r²SCAN-D4/SMD//B3LYP-D4 gives the aqueous reaction between the HF2⁻ anion and SiH2(OH)-H that breaks the Si–H bond (3 further explicit waters, etchant at 1 mol/L, associative path) (remark: this method missed its lab check) a ΔG‡ at 25 °C (maximum rise in G from the reactants or any prior minimum) of 38.6 kJ mol⁻¹ and a log10 of the Eyring rate constant per bond (s⁻¹) at 25 °C and 1 M etchant of 6.0.

LC-ωPBE-D3(BJ)/SMD//B3LYP-D4 predicts that aqueous hydrolysis of the Si-O bond of SiF2-O in the ring SiF2O(SiH2O) (a cluster model of strained SiO2), assisted by H3PO4 (3 further explicit waters, etchant at 1 mol/L, associative path) (remark: this method missed its lab check; rough, as its top isn't a saddle) has a ΔG‡ at 25 °C (maximum rise in G from the reactants or any prior minimum) of 28.3 kJ mol⁻¹ and a log10 of the Eyring rate constant per bond (s⁻¹) at 25 °C and 1 M etchant of 7.8.

ωB97M-V/SMD//B3LYP-D4 gives the aqueous oxidation of the Si-Si bond of Si(OH)2-Si on an edge of a ten-atom cage cut from silicon and capped with H, as on a (100) face (a cluster model of silicon) by H2O2 with HCl (3 further explicit waters, etchant at 1 mol/L, its parts already together, an alternative to the lowest path found, multistep oxidation) (remark: this method missed its lab check; probably too high, as this functional overestimates saddles with a long O-O bond) a ΔG‡ at 25 °C (maximum rise in G from the reactants or any prior minimum) of 103.9 kJ mol⁻¹.

LC-ωPBE-D3(BJ)/SMD//B3LYP-D4 predicts that the aqueous cleavage of the Ge-Ge bond of GeH(GeH3)(OH)-GeH3 (a cluster model of germanium) by HF2⁻ with NH4⁺ (3 further explicit waters, etchant at 1 mol/L, its parts already together, direct path with no adduct) (remark: this method missed its lab check; a lower path may exist; ωB97M-V's barriers for Ge and SiGe are far above those from measured etch rates) has a ΔG‡ at 25 °C (maximum rise in G from the reactants or any prior minimum) of 153.1 kJ mol⁻¹ and a log10 k (Eyring, per bond, k in s⁻¹, 25 °C, 1 M preassociated etchant) of -14.0.

ωB97M-V/SMD//B3LYP-D4 gives the aqueous cleavage of the Si-Si bond of Si(OH)3-SiH2PH2 (a cluster model of phosphorus-doped silicon) by F⁻ (3 further explicit waters, etchant at 1 mol/L, an alternative to the lowest path found, associative path) (remark: this method missed its lab check) a ΔG‡ at 25 °C (maximum rise in G from the reactants or any prior minimum) of 46.2 kJ mol⁻¹.

ωB97M-V/C-PCM//B3LYP-D4 predicts that the aqueous cleavage of the Si-O bond of Si(CH=CH2)(CH3)2-OSiH3 (a cluster model of a silylated oxide or low-k film) by water (3 further explicit waters, in pure water, an alternative to the lowest path found, associative path) (remark: this method missed its lab check) has a ΔG‡ at 25 °C (maximum rise in G from the reactants or any prior minimum) of 156.3 kJ mol⁻¹.

LC-ωPBE-D3(BJ)/SMD//B3LYP-D4 gives the aqueous cleavage of the Si-Si bond of SiH-Si at a corner of a ten-atom cage cut from silicon and capped with H, as on a (111) face (a cluster model of silicon) by water (helped by H3PO4) (3 further explicit waters, etchant at 1 mol/L, an alternative to the lowest path found, associative path) (remark: this method missed its lab check) a ΔG‡ at 25 °C (maximum rise in G from the reactants or any prior minimum) of 177.7 kJ mol⁻¹.

ωB97M-V/SMD//B3LYP-D4 gives the aqueous cleavage of the Si-C bond of SiF3-C≡CH (a cluster model of a low-k film, as made or after a plasma) by water (3 further explicit waters, in pure water, associative path) (remark: this method missed its lab check) a ΔG‡ at 25 °C (maximum rise in G from the reactants or any prior minimum) of 78.1 kJ mol⁻¹ and a log10 of the Eyring rate constant per bond (s⁻¹) in pure water at 25 °C of -0.9.

ωB97M-V/C-PCM//B3LYP-D4 predicts that the aqueous-phase hydrolysis of the Si-N linkage by H3O⁺ in the Si(OH)3-N(CH3)SiH3 cluster representing SiCN (3 further explicit waters, etchant at 1 mol/L, associative path) (remark: this method missed its lab check; ωB97M-V's Si-N barriers are far below those from measured etch rates) has a ΔG‡ at 25 °C (maximum rise in G from the reactants or any prior minimum) of 30.4 kJ mol⁻¹ and a log10 of the Eyring rate constant per bond (s⁻¹) at 25 °C and 1 M etchant of 7.5.

LC-ωPBE-D3(BJ)/SMD//B3LYP-D4 gives the aqueous cleavage of the Si-H bond of SiH(GeH3)F-H (a cluster model of SiGe) by OH⁻ (3 further explicit waters, etchant at 1 mol/L, associative path) (remark: this method missed its lab check; rough, as its top isn't a saddle) a ΔG‡ at 25 °C (maximum rise in G from the reactants or any prior minimum) of 44.7 kJ mol⁻¹ and a log10 of the Eyring rate constant per bond (s⁻¹) at 25 °C and 1 M etchant of 5.0.

LC-ωPBE-D3(BJ)/SMD//B3LYP-D4 predicts that the aqueous scission of the germanium–oxygen bond in Ge(OH)-OGeOH (a molecular model for GeO) by HF in the presence of H3O⁺ (3 further explicit waters, etchant at 1 mol/L, its parts already together, associative path) (remark: this method missed its lab check) has a ΔG‡ at 25 °C (maximum rise in G from the reactants or any prior minimum) of 26.2 kJ mol⁻¹ and a log10 k (Eyring, per bond, k in s⁻¹, 25 °C, 1 M preassociated etchant) of 8.2.

PBE0-D3(BJ)/SMD//B3LYP-D4 predicts that aqueous Zn-Se scission with HBr as the etching species (Zn(OH)(H2O)2-SeH cluster for ZnSe) (3 further explicit waters, etchant at 1 mol/L, its parts already together, an alternative to the lowest path found, direct path with no adduct) (remark: this method missed its lab check; the metal has fewer neighbors than in many solids, so may react far more easily than its film; the metal may hold too few waters; ωB97M-V's barriers on metals are below measured ones) has a ΔG‡ at 25 °C (maximum rise in G from the reactants or any prior minimum) of 65.9 kJ mol⁻¹.

ωB97M-V/C-PCM//B3LYP-D4 predicts that the oxidation of the Ga–P bond in the GaP cluster model Ga(OH)2(H2O)-PH2 by H2O2 in aqueous solution (6 further explicit waters, etchant at 1 mol/L, multistep oxidation) (remark: this method missed its lab check; probably too high, as this functional overestimates saddles with a long O-O bond; the metal has fewer neighbors than in many solids, so may react far more easily than its film; the metal may hold too few waters; ωB97M-V's barriers on metals are below measured ones) has a ΔG‡ at 25 °C (maximum rise in G from the reactants or any prior minimum) of 94.9 kJ mol⁻¹ and a log10 of the Eyring rate constant per bond (s⁻¹) at 25 °C and 1 M etchant of -3.8.

ωB97M-V/C-PCM//B3LYP-D4 gives the aqueous cleavage of the Si-P bond of Si(OH)3-PH2 (a cluster model of phosphorus-doped silicon) by OH⁻ (3 further explicit waters, etchant at 1 mol/L, associative path) (remark: this method missed its lab check) a ΔG‡ at 25 °C (maximum rise in G from the reactants or any prior minimum) of 53.2 kJ mol⁻¹ and a log10 of the Eyring rate constant per bond (s⁻¹) at 25 °C and 1 M etchant of 3.5.

ωB97M-V/C-PCM//B3LYP-D4 gives OH⁻ attack on an In(OH)2(H2O)-AsH2 cluster representing InAs with In–As bond rupture in aqueous medium (6 further explicit waters, etchant at 1 mol/L, hydrolysis) (remark: this method missed its lab check; the metal has fewer neighbors than in many solids, so may react far more easily than its film; the metal may hold too few waters; ωB97M-V's barriers on metals are below measured ones) a ΔG‡ at 25 °C (maximum rise in G from the reactants or any prior minimum) of 96.3 kJ mol⁻¹ and a log10 of the Eyring rate constant per bond (s⁻¹) at 25 °C and 1 M etchant of -4.1.

LC-ωPBE-D3(BJ)/SMD//B3LYP-D4 gives the breaking of the Si-N bond by HF2⁻(aq) in SiN_x modeled as the cluster Si(NH2)2(OH)-NHSiH3 (no further explicit waters, etchant at 1 mol/L, an alternative to the lowest path found, associative path) (remark: this method missed its lab check; with so few waters the barrier may be far off; ωB97M-V's Si-N barriers are far below those from measured etch rates) a ΔG‡ at 25 °C (maximum rise in G from the reactants or any prior minimum) of 90.1 kJ mol⁻¹.

r²SCAN-D4/SMD//B3LYP-D4 gives the aqueous cleavage of the Ge-Ge bond of GeH2(GeH3)-GeH3 (a cluster model of germanium) by water (2 further explicit waters, in pure water, an alternative to the lowest path found, direct path with no adduct) (remark: this method missed its lab check; rough, as a constrained structure stands in for a saddle; ωB97M-V's barriers for Ge and SiGe are far above those from measured etch rates) a ΔG‡ at 25 °C (maximum rise in G from the reactants or any prior minimum) of 175.8 kJ mol⁻¹.

DLPNO-CCSD(T)/CBS//B3LYP-D4 plus ωB97M-V/SMD solvation predicts that the Si-N cleavage reaction in the SiN_x wet etch by aqueous NH3 (model cluster Si(OH)3-NH2) (3 further explicit waters, etchant at 1 mol/L, associative path) (remark: this method missed its lab check; ωB97M-V's Si-N barriers are far below those from measured etch rates) has a ΔG‡ at 25 °C (maximum rise in G from the reactants or any prior minimum) of 55.5 kJ mol⁻¹ and a log10 of the Eyring rate constant per bond (s⁻¹) at 25 °C and 1 M etchant of 3.1.

r²SCAN-D4/SMD//B3LYP-D4 predicts that Si–H bond oxidation in SiH3-H by aqueous ClO⁻ (3 further explicit waters, etchant at 1 mol/L, multistep oxidation) (remark: this method missed its lab check; only the oxidant's O transfer was searched, and its Cl transfer may be much faster) has a ΔG‡ at 25 °C (maximum rise in G from the reactants or any prior minimum) of 58.7 kJ mol⁻¹ and a log10 of the Eyring rate constant per bond (s⁻¹) at 25 °C and 1 M etchant of 2.5.

r²SCAN-D4/SMD//B3LYP-D4 predicts that the aqueous cleavage of the Si-O bond of Si(CH=CH2)(CH3)2-OSiH3 (a cluster model of a silylated oxide or low-k film) by F⁻ (3 further explicit waters, etchant at 1 mol/L, associative path) (remark: this method missed its lab check) has a ΔG‡ at 25 °C (maximum rise in G from the reactants or any prior minimum) of 84.7 kJ mol⁻¹ and a log10 of the Eyring rate constant per bond (s⁻¹) at 25 °C and 1 M etchant of -2.0.

PBE0-D3(BJ)/SMD//B3LYP-D4 gives the aqueous cleavage of the Si-O bond of Si(C2H5)(CH3)2-OSiH3 (a cluster model of a silylated oxide or low-k film) by F⁻ (3 further explicit waters, etchant at 1 mol/L, an alternative to the lowest path found, direct path with no adduct) (remark: this method missed its lab check) a ΔG‡ at 25 °C (maximum rise in G from the reactants or any prior minimum) of 99.9 kJ mol⁻¹.

r²SCAN-D4/SMD//B3LYP-D4 predicts that the aqueous cleavage of the Ti-N bond of Ti(OOH)(OH)2-NHTi(OH)3 (a cluster model of titanium nitride in peroxide) by HCl (3 further explicit waters, etchant at 1 mol/L, its parts already together, a path on which the metal first binds the new group) (remark: this method missed its lab check; rough, as its top isn't a saddle; the metal has fewer neighbors than in many solids, so may react far more easily than its film; the metal may hold too few waters; ωB97M-V's barriers on metals are below measured ones; forms with a further bridge, which can be much lower, were left out) has a ΔG‡ at 25 °C (maximum rise in G from the reactants or any prior minimum) of 64.1 kJ mol⁻¹ and a log10 k (Eyring, per bond, k in s⁻¹, 25 °C, 1 M preassociated etchant) of 1.6.

r²SCAN-D4/SMD//B3LYP-D4 predicts that HF2⁻ attack on a Zr(OH)3-OZr(OH)3 cluster representing ZrO2 with Zr–O bond rupture in aqueous medium (3 further explicit waters, etchant at 1 mol/L, a path on which the metal first binds the new group) (remark: this method missed its lab check; the metal has fewer neighbors than in many solids, so may react far more easily than its film; the metal may hold too few waters; ωB97M-V's barriers on metals are below measured ones; forms with a further bridge, which can be much lower, were left out) has a ΔG‡ at 25 °C (maximum rise in G from the reactants or any prior minimum) of 42.8 kJ mol⁻¹ and a log10 of the Eyring rate constant per bond (s⁻¹) at 25 °C and 1 M etchant of 5.3.

PBE0-D3(BJ)/SMD//B3LYP-D4 gives the aqueous cleavage of the Si-N bond of SiF2-NH in the ring SiF2NH(SiH2NH)3 (a cluster model of silicon nitride) by H3PO4 (3 further explicit waters, etchant at 1 mol/L, associative path) (remark: this method missed its lab check; ωB97M-V's Si-N barriers are far below those from measured etch rates) a ΔG‡ at 25 °C (maximum rise in G from the reactants or any prior minimum) of 47.3 kJ mol⁻¹ and a log10 of the Eyring rate constant per bond (s⁻¹) at 25 °C and 1 M etchant of 4.5.